First-principles data

Q: What does TASK give for an O vacancy near the a-HfO<sub>2</sub>/monolayer-WS<sub>2</sub> interface (a-HfO<sub>2</sub> side, 2.1 Å from interface 1, site with 3 Hf nearest neighbors) (remark: one site in one model; shallow levels aren't counted; a lower structure may be missing)?
A: The lowest-energy charge state throughout the monolayer WS<sub>2</sub> gap is 2 e.